With r²SCAN+rVV10, we obtain for the band of the antisymmetric N-C stretch of CH3 bonded to N (mixed with the rock of CH3 bonded to N; the lower in wavenumber of 2 such; 2 modes per cell) at the reacting site after the step Ta(NMe2)5 → Ta(NMe2)4* + NMe2* on adsorbate-free Ru(0001) (simulation cell of 1.0 nm²) (remark: such values missed their lab check in r2SCAN+rVV10; the product may have lower forms) an intensity-weighted mean harmonic frequency of 1027 cm-1 and a harmonic band position after H → D exchange of 811 cm-1.
With r2SCAN, we obtain for an ordered alloy with Se on 1 of 16 W sites in W (space group Im-3m) (neutral W15Se cell of symmetry Pm-3m, in tension along [100], other stresses relaxed) a length of the most stretched W–W bond at 12.5% tensile strain of 3.607 Å, a length of the most stretched W–W bond at 15% tensile strain of 3.691 Å, a length of the most stretched W–W bond at 16.2% tensile strain of 3.732 Å and a length of the most stretched W–W bond at 17.5% tensile strain of 3.772 Å.
With HSE06 ΔSCF on r²SCAN+rVV10 geometries, we obtain for a C atom (in C8H21N2Sn; bonded to 3 H and C; one of 3 alike) of the adsorbed product of the step O-H* + Sn(tBu)(NMe2)3 → O-Sn(tBu)(NMe2)2* + HNMe2 on hydroxylated w-ZnO(0001) with a bridging OH coverage of 5.6 nm⁻² (surface coverage 0.92 nm⁻²) (remark: not checked against measurements; the slab has an unscreened polarization field; the product may have lower forms) a core-level C 1s binding-energy shift (relative to C bonded to 3 H and C in gaseous Sn(tBu)(NMe2)3) of -2.00 eV.
Calculations on a Si vacancy near the interface of nitrided SiO2 on the polar faces of 4H-SiC (1.3 Å into the 4H-SiC from interface 2, the C face, (000-1), of 4H-SiC against nitrided SiO2, at a site bonded to 2 C + 2 N) with HSE06 (remark: one site in one model; a metastable level; the defect moves or rebonds away from this site; includes a wider rearrangement of the stack; not converged with the cell's size; this method missed its lab check) yield a (+2/+1) charge transition level above the VBM of 4H-SiC of 1.65 eV, an EC − E(+2/+1) for 4H-SiC of 1.48 eV, a trap energy ET − EV for the +2/+1 transition, with respect to the a-SiO2 valence band of 3.94 eV, a thermodynamic transition level (+2/+1), energy below the conduction band minimum of amorphous SiO2 of 3.54 eV, a (+1/0) charge transition level above the VBM of 4H-SiC of 1.53 eV and an EC − E(+1/0) for 4H-SiC of 1.61 eV.
Calculations on a Zn atom (with a share of the trapped electrons; neighbours O at 1.99, 2.01 and 2.13 Å; nearest metal Zn at 2.48 Å; 1.72 Å from the defect) at an O vacancy holding one H (charge -1; as H on metal; the missing O was bonded to 4 Zn; nearest metals Zn at 1.6 Å, Zn at 1.7 Å, Zn at 1.7 Å, Zn at 2.2 Å and Zn at 3.5 Å) in amorphous Ga-Zn oxide (Ga:Zn = 1:5) with HSE06 ΔSCF on r²SCAN geometries (remark: not checked against measurements; a learned potential made the glass; metals trap two of the electrons, and in HSE06 such forms are almost never as stable as charge +1; without the cell's charged background, about 0.2 eV higher per unit of positive charge) yield an EB(Zn 2p) − ⟨EB(Zn 2p, defect-free film)⟩ of 0.15 eV.
Calculations on SiH3(NMe2) adsorbed on Ge(111), with one H on each top Ge atom (coverage 0.80 per nm², intact) with RPBE-D3//r²SCAN+rVV10 (remark: not checked against measurements) yield an E_ads (negative for stable adsorption) of -0.30 eV.
Calculations on interstitial hydrogen in amorphous indium titanium oxide (In:Ti = 5:1) with HISS (remark: a learned potential made the glass; not checked against measurements; only 6 of 18 sites gave a value) yield an inter-site standard deviation of the lowest single-step barrier, metal-bound H to hydroxyl, charge -1 of 0.40 eV.
Calculations on the reaction Ru(dmbd)(CO)3 → Ru(dmbd)(CO)2* + CO (neutral ligand's displacement; dmbd = 2,3-dimethylbutadiene) on hydroxylated monoclinic HfO2(-111) surface with terminal and bridging OH densities of 2.3 and 2.3 nm⁻², respectively (surface supercell of 1.31 nm²) with RPBE//r²SCAN+rVV10 (remark: not checked against measurements) yield a reactant adsorption energy (negative if bound) of 0.55 eV, a ΔE_rxn from the separated reactants to the separated products of 1.57 eV, a reaction energy ΔE, separated reactants → separated products, at the most favorable site found of 1.54 eV, an E_rxn with the gaseous product still adsorbed, relative to the separated reactants of 1.74 eV and an E_des (product) of -0.16 eV.
With PBEsol, we obtain for the Cu monomer on a monolayer of Ru strained pseudomorphically to Pt(111) (remark: the added element's arrangement is assumed) a shortest adatom–Ru bond length at the saddle point of the hop with the lowest activation energy of 2.39 Å, a saddle-point height over the outermost atom of the clean surface, lowest-energy hopping path of 1.80 Å, a q_Bader at the saddle point of the easiest hop of 0.07 e and a magnitude of the adatom's Hirshfeld magnetic moment (spin only) at the easiest hop's transition state of 0.00 Bohr magnetons.
Calculations on an ordered monolayer of C6H6O (R-OH → RO* + H*, R = phenyl, H* on a surface anion) on bare rutile SnO2(110) (3.11 molecules per nm², 2 per cell) with BEEF-vdW on rev-vdW-DF2 geometries (remark: this kind of calculation missed its lab check; sensitive to the slab's thickness; such changes were mostly too negative) yield a ΔΦ (vacuum level shift, no band bending) of -1.18 eV.
With ωB97X-D3(BJ), we obtain for the gas-phase ligand exchange MoO2Cl2 + In(CH3)3 → MoO2(CH3)Cl + In(CH3)2Cl a length of the new molybdenum–carbon bond in the first reaction product of 2.09 Å, a Mayer's bond order for the new molybdenum-carbon bond in the first-listed product of 1.06, a Hirshfeld atomic charge of molybdenum in product 1 of 0.89 e, a r_In–Cl (new bond in product 2) of 2.36 Å, a Mayer bond order between the newly bonded In and Cl atoms in the second product of 0.92 and a Hirshfeld (stockholder) charge on the second product's In atom of 0.62 e.
Calculations on the Σ99 (771)[1-10] symmetric tilt grain boundary in fcc Cu (loaded normal to the GB at 0 K, lateral dimensions fixed, 66-site bicrystal, minimum width 2.5 Å, GB spacing 12 Å, 450 eV cutoff, strain relative to the clean bicrystal length, tension positive) with RPBE (remark: a lower structure of the boundary exists; not fully relaxed; a rearranged structure's, as it has already given way in part) yield a normal stress at 21% strain of 10.4 GPa, a normal stress at 24% strain of 10.3 GPa and a normal stress at 27% strain of 10.6 GPa.
Calculations on CH on the Si-terminated tetragonal WSi2(112) surface at an initial F coverage of 4.8 atoms/nm² (A = 1.24 nm²) with RPBE//rev-vdW-DF2 (remark: the same calculation in rev-vdW-DF2 missed its lab check on clean surfaces) yield a formation energy referenced to gas-phase CH4 and H2 of 1.29 eV.
Calculations on the reaction Mn* + 2 Cl* + 2 PEt3(g) → Mn vacancy + MnCl2(PEt3)2(g) at a top Mn atom (originally bonded to 5 Cl) on (10-14) MnCl2 (cell area 1.58 nm²) with rev-vdW-DF2//r²SCAN+rVV10 (remark: not checked against measurements) yield a net reaction energy per atom removed of 0.03 eV.
With LDA, we obtain for a 3R-like MoSi2N4 homobilayer with the stacking sequence AbBcBbA BcCaCcB (biaxial strain of +2%, stacking sequence read from the bottom up, capital letters denote anions) (remark: not checked against measurements) a theoretical E_gap of 1.11 eV.
Calculations on the band of the wag of SiH2 bonded to C and Si (mixed with the rock of CH3 bonded to Si; Si-C stretch of CH3 bonded to Si; one mode per cell) at the reacting site after the step SiH3CH3(g) → SiH2CH3* + H* (at the two atoms of one dimer (bare Si and bare Si)) on silicon (001) (clean, 2x1 reconstruction) (simulation cell of 2.4 nm²) with rev-vdW-DF2 (remark: the product may have lower forms) yield a wave number (harmonic) of 649 cm-1.
With transition-state theory on rev-vdW-DF2//r²SCAN+rVV10, we obtain for the reaction O-H* + Si2Cl6 → O-Si(SiCl3)Cl2* + HCl (first ligand exchange; SiCl3 = trichlorosilyl) on amorphous InGaZnO4 with 6.9 OH groups per square nanometer (surface supercell of 1.16 nm²) (remark: r2SCAN+rVV10 missed its lab check on barriers; a barrierless path may exist; a higher saddle may lie on the way; a lower path may exist; a more strongly bound state lies off this path; one patch of a glass that a learned potential made) a log10 of the rate constant in s⁻¹ from the adsorbed state at 100 °C of 4.1, a log10 of the rate constant in s⁻¹ from the adsorbed state at 200 °C of 6.0, a log10 of the rate constant in s⁻¹ from the adsorbed state at 300 °C of 7.2 and a log10 of the rate constant in s⁻¹ from the adsorbed state at 400 °C of 8.1.
Calculations on the reaction O-Zr(C5H5)(NMe2)2* + O3 → O-Zr(C5H5)(NMe2)(NMeCH2-OOOH)* (oxidant's insertion; following O-H* + ZrCp(NMe2)3 → O-Zr(C5H5)(NMe2)2* + HNMe2; the grafted Zr is bonded to two O of the surface) on hydroxylated monoclinic-phase ZrO2 (-111), bridging OH site density 4.5 per nm² (surface supercell of 1.33 nm²) with transition-state theory on rev-vdW-DF2//r²SCAN+rVV10 (remark: not checked against measurements; a barrierless path may exist; a lower path may exist; a spin crossing wasn't calculated; one determinant describes ozone poorly; other bonds change too) yield a lg(r/s⁻¹) per free surface site, gas → TS, 1 Torr, 200 °C of 4.5, a lg(r/s⁻¹) per free surface site, gas → TS, 1 Torr, 300 °C of 4.0 and a lg(r/s⁻¹) per free surface site, gas → TS, 1 Torr, 400 °C of 3.6.
With PBEsol ΔSCF on r²SCAN+rVV10 geometries, we obtain for a Co atom (bonded to 5 C, and to Mo of the surface) of intact adsorbed dicobalt hexacarbonyl tert-butylacetylene on adsorbate-free Mo(110) (surface coverage 0.65 nm⁻²) (remark: not checked against measurements; partly dissociated, with a bond stretched by over 18%; less sure for a transition metal in a compound) a core-level Co 2p3/2 binding-energy shift (relative to Co bonded to 5 C and Co in gaseous CCTBA, after adding the adsorbate-free surface's work function) of -2.83 eV.
Calculations on the germanium–carbon complex (GeAl–CN) in wurtzite aluminum nitride (space group No. 186) (charge +1, spin 1/2, about Cs symmetry, nucleus: C with 1 Ge at 1.89 Å and 3 Al at 1.97 to 2.10 Å, part of the defect and with the most spin) with r²SCAN on HSE06 geometries (remark: in a test radical the isotropic part was over 25% off the all-electron value) yield an isotropic HFCC for ¹³C of 74.2 MHz and a b(¹³C) (where A∥ = a + 2b) of 55.3 MHz.
Calculations on the band of the symmetric N-H stretch of weakly hydrogen-bonded NH2 bonded to Si (2 modes per cell) at the reacting site after the step N-H* + Mo(NtBu)2(NMe2)2 → N-Mo(NtBu)2(NMe2)* + HNMe2 on β-Si3N4(0001) with 6.0 NH2/nm² and 6.0 NH/nm² (simulation cell of 1.5 nm²) with r²SCAN+rVV10 (remark: such values missed their lab check in r2SCAN+rVV10; the product may have lower forms; rough for a hydrogen-bonded group) yield a ν_anh (Morse estimate) of 3309 cm-1.
Calculations on (001)-oriented polar orthorhombic Hf0.5Zr0.5O2 (space group Pca2_1) between short-circuited nitrogen-terminated TiN(111) electrodes (8 cation planes thick, ordered alloy, rock-salt TiN strained to fit the film, abrupt single-domain model, polarization counted from cubic fluorite, with 1 O removed for each outermost cation at its top interface, polarized away from the top interface, at the interface that the polarization points away from) with r²SCAN+rVV10 (remark: not checked against measurements) yield a 2D density of Hf(film)···N(electrode) close contacts of 8.8 per nm², a closest Hf(film)···N(electrode) contact of 2.12 Å, an average contact length d_avg from hafnium in the film to nitrogen in the electrode of 2.35 Å, a 2D density of Zr(film)···N(electrode) close contacts of 8.8 per nm², a closest Zr(film)···N(electrode) contact of 2.13 Å and an average contact length d_avg from zirconium in the film to nitrogen in the electrode of 2.36 Å.
With LAK on r²SCAN geometries, we obtain for titanium-doped silicon (Fd-3m) with a substitutional dopant concentration of 7.7×10²⁰ cm⁻³ (1.56 at.%) (periodic neutral impurities, r2SCAN lattice of the undoped host, spin-orbit coupling neglected) (remark: not checked against measurements) a mean energy of the Ti d level in the valence band (above the valence band edge) of -0.51 eV, a bottom of the Ti d level in the valence band (above the valence band edge) of -0.90 eV, a top of the Ti d level in the valence band (above the valence band edge) of -0.28 eV, a filling of the Ti d level in the valence band of 100 % and a share on Ti of the Ti d level in the valence band of 30 %.
Calculations on an O atom (bonded to 4 Hf at 2.07 to 2.44 Å; 5.1 Å from the defect's centre; 3.0 Å into the amorphous HfO2 from the interface) at an O vacancy (charge 0; 6.4 Å into the amorphous HfO2 from the interface) in a stack of a-HfO2 on monolayer WSe2 with PBEsol ΔSCF on HSE06+D3(BJ) geometries (remark: atoms' shifts narrowly missed their lab check; one small model of the interface) yield an O 1s binding energy shift with respect to the same atom without the defect of -0.05 eV, an initial-state O 1s binding energy shift relative to the same atom in the defect-free structure of -0.03 eV and a contribution of final-state screening to the oxygen 1s XPS shift compared with the same atom without the defect of -0.02 eV.
Calculations on a Ga dangling bond (backed by three N) near the interface of SiO2 on the polar faces of GaN (0.7 Å into the GaN from interface 1, the Ga face, (0001), of GaN against SiO2, total charge 0, reaction: among the atoms of Ga-H + NH3, a step that breaks Ga-H and N-H and forms Ga-N and H-H) with HSE06 + transition-state theory with a kT/h prefactor (remark: one path at one site in one model; a more direct path may be much lower; not checked against measurements) yield a log10(kf/s⁻¹) with zero-point energy correction at 125 °C of -6.2, a log10(kf/s⁻¹) with zero-point energy correction at 400 °C of 1.9, a log10 of the backward rate constant in s⁻¹, including ZPE correction, at 125 °C of 8.3 and a log10 of the backward rate constant in s⁻¹, including ZPE correction, at 400 °C of 10.4.
Calculations on an ordered monolayer of the thiol C11H24OS (R-SH → RS* + ½ H2, R = 11-hydroxyundecyl) on bare Ni(111) substrate (packing density 4.81 molecules/nm², 1 per supercell) with rev-vdW-DF2 (remark: this kind of calculation missed its lab check) yield a monolayer thickness d between the uppermost atoms of the uncoated substrate and of the molecules, neglecting H of 14.0 Å.
With r²SCAN ΔSCF, we obtain for a Ga atom (neighbours O at 1.89, 1.90 and 1.92 Å; H at 1.54 Å; nearest metal Ga at 3.10 Å; 1.54 Å from the defect) at interstitial H (charge -1; as H on metal; nearest metals Ga at 1.5 Å, In at 2.5 Å, Ga at 2.8 Å, Ga at 2.9 Å and Ga at 3.2 Å) in non-crystalline In-Ga oxide of metal composition In:Ga = 1:5 (remark: not checked against measurements; a learned potential made the glass; usually not the lowest form at this charge; without the cell's charged background, about 0.2 eV higher per unit of positive charge) an EB(Ga 2p) − ⟨EB(Ga 2p, defect-free film)⟩ of -0.11 eV.
Calculations on the vapor-phase oxidative addition (OA) step NiCl2 + HBr → NiHBrCl2 with r²SCAN-D4 on a saddle from the learned potential OrbMol-v2 (remark: not checked against measurements; DFT didn't confirm this saddle) yield a transition-state electronic energy relative to the separated reactants, triplet path of 180.1 kJ mol⁻¹.
With r²SCAN on r²SCAN+rVV10 geometries, we obtain for a surface In atom (bonded to 5 O, and to Cl of the adsorbate; 0.9 Å below the adsorbate-free surface's top heavy atom; one of 2 alike) beside reacted TiCl4 (split into Cl3Ti (on In and O) and Cl (on In)) on clean In2O3(111) (bixbyite, space group Ia-3) (surface coverage 0.56 nm⁻²) (remark: other products may be lower) a ground-state Bader charge of In of 1.91 e and a final-state partial charge on In from Bader analysis, including the charge of the core hole of 2.31 e.
With r2SCAN, we obtain for an O atom (bonded to 1 In, 1 Ga and 2 Zn; 3.10 Å from the defect) at interstitial H (charge -1; as a hydroxyl; nearest metals Zn at 2.6 Å, Zn at 2.7 Å, Ga at 2.7 Å, In at 2.8 Å and Ga at 2.9 Å) in amorphous mixed oxide of indium, gallium and zinc in the atomic proportions 1:3:2 (remark: such values missed their lab check; a learned potential made the glass; metals trap two of the electrons, and in HSE06 such forms are almost never as stable as charge +1; the sign means little, as η is near 1) an electric quadrupole coupling constant C_Q of the O-17 nucleus of -2.21 MHz and an asymmetry parameter of the nuclear quadrupole interaction of 0.91.
Calculations on Na on Zn's site at the perfect screw dislocation in ZnSe (space group F-43m) (Burgers vector 1/2⟨110⟩, line along ⟨110⟩, lowest core structure found, one defect per 16.0 Å of line) with dielectric-dependent r²SCAN hybrid on r²SCAN geometries (remark: the same calculation in r2SCAN missed its lab check in Si; the core shifts or is rebuilt, so it depends on the defects' spacing) yield a segregation energy to the dislocation for charge state -1, sign chosen so that positive means attraction of 0.90 eV.
Calculations on the reaction HCl(g) → HCl(surface, split or whole) on reconstructed hydroxylated tetragonal SrTiO3(001), SrO-terminated, with OH bridging two Sr and lattice OH, after adsorbing 5.0 HCl per nm² (cell area 1.21 nm²) with r²SCAN+rVV10 (remark: not checked against measurements; a rebuilt layer, which a real surface needn't reach) yield an average reaction energy from zero to this coverage of -1.78 eV and an avg. reaction energy, initial coverage 3.3 nm⁻², final coverage as stated of -1.41 eV.